Computed values

crystal  system  functional  remark  result
gaseous GeMe(NH2)2  name: diamido(methyl)germanium  ωB97M-V//ωB97X-D3(BJ)  -  change in the cation's energy on relaxing from the neutral's geometry -1.25 eV; change in the anion's energy on relaxing from the neutral's geometry -0.75 eV
amorphous InGaZnO4 of low density (5.53 g/cm³)  Ga atom (bonded to 4 O at 1.80 to 1.93 Å), defect-free, quenched sample 4  r2SCAN with semicore states  such values missed their lab check; a learned potential made the glass  quadrupole coupling C_Q of ⁷¹Ga 19.4 MHz